First-principles data

| Compound | Space group | System | Theory | Result |
|---|---|---|---|---|
| WTiO4 | P-421m | +4.5% biaxial strain in the (001) plane | DFT-PBEsol | mean in-plane stress, positive in tension 16.76 GPa |
| WCu | P4/nmm | - | DFT-PBEsol | lattice constant a 3.177 Å; lattice constant c 5.495 Å; density 14.81 g/cm³; mean distance to the nearest neighbour 2.570 Å; shortest distance from W to its first shell of neighbours 2.624 Å; longest distance from W to its first shell of neighbours 3.177 Å |
| HfNi4Sn | F-43m | - | DFT-r2SCAN | volume 13.3 Å³ per atom |
| LiMgPdSn-type RuFeCoSi | - | - | DFT-PBEsol | formation energy -0.36 eV per atom |